* amorphous In-Ga-Zn-O (In:Ga:Zn = 1:3:6), O atom (bonded to 1 In, 1 Ga and 2 Zn at 1.94 to 2.27 Å), pristine, quenched model 5: r2SCAN with semicore states (remark: such values missed their lab check; a learned potential made the glass) ¹⁷O quadrupolar coupling constant C_Q -2.54 MHz
* amorphous In-Zn oxide (In:Zn = 1:3), O atom (bonded to 1 In and 3 Zn at 2.00 to 2.31 Å), defect-free, quenched sample 6: LAK on r2SCAN geometries (remark: such values missed their lab check; a learned potential made the glass) ¹⁷O quadrupolar coupling constant C_Q -2.68 MHz
* amorphous oxide of In and Zn in the atomic ratio 5:1, O atom (bonded to 3 In; 3.62 Å from the defect) at two interstitial H from a split H2 (charge 0; as one H on metal and a hydroxyl; the metals nearest to either H are In at 1.8 Å, Zn at 2.3 Å, Zn at 2.4 Å, In at 2.8 Å and In at 2.8 Å): LAK on r2SCAN geometries (remark: such values missed their lab check; a learned potential made the glass) ¹⁷O quadrupolar coupling constant C_Q -3.32 MHz
* amorphous In-Ga-Zn-O (In:Ga:Zn = 1:2:1), O atom (bonded to 2 Ga and 1 Zn; 3.83 Å from the defect) at interstitial H (charge +1; as a hydroxyl; nearest metals Ga at 2.5 Å, In at 2.7 Å, In at 3.0 Å, Zn at 3.0 Å and Ga at 3.1 Å): r²SCAN (remark: such values missed their lab check; a learned potential made the glass) ¹⁷O quadrupolar coupling constant C_Q 5.75 MHz, EFG asymmetry parameter η 0.15
* amorphous In-Ga-Zn-O (In:Ga:Zn = 1:4:1), O atom (bonded to 1 In, 2 Ga and 1 Zn; 3.16 Å from the defect) at an O vacancy (charge 0; the missing O was bonded to 3 In and 1 Ga; nearest metals Ga at 1.6 Å, In at 1.8 Å, In at 2.6 Å, In at 2.7 Å and Ga at 3.2 Å): r²SCAN (remark: such values missed their lab check; a learned potential made the glass) ¹⁷O quadrupolar coupling constant C_Q 3.60 MHz, EFG asymmetry parameter η 0.05
* amorphous oxide of Ga and Zn in the atomic ratio 1:5, O atom (bonded to 1 Ga and 3 Zn at 1.89 to 2.23 Å), pristine, quenched model 3: LAK on r2SCAN geometries (remark: such values missed their lab check; a learned potential made the glass) ¹⁷O quadrupolar coupling constant C_Q 2.36 MHz
* amorphous oxide of In and Zn in the atomic ratio 2:1, O atom (bonded to 2 In and 2 Zn; 3.41 Å from the defect) at interstitial H (charge -1; as a hydroxyl; nearest metals Zn at 2.2 Å, In at 2.3 Å, In at 2.4 Å, In at 2.6 Å and Zn at 2.7 Å): r²SCAN (remark: such values missed their lab check; a learned potential made the glass; it may ionize in a larger cell; metals trap two of the electrons, and in HSE06 such forms are almost never as stable as charge +1; includes a lasting rearrangement of the glass) ¹⁷O quadrupolar coupling constant C_Q -1.98 MHz, EFG asymmetry parameter η 0.26
* amorphous In-Ga-Zn oxide (In:Ga:Zn = 1:1:2), O atom (bonded to 2 Ga and 2 Zn at 1.87 to 2.29 Å), defect-free, quenched sample 8: r2SCAN with semicore states (remark: such values missed their lab check; a learned potential made the glass) ¹⁷O quadrupolar coupling constant C_Q 3.84 MHz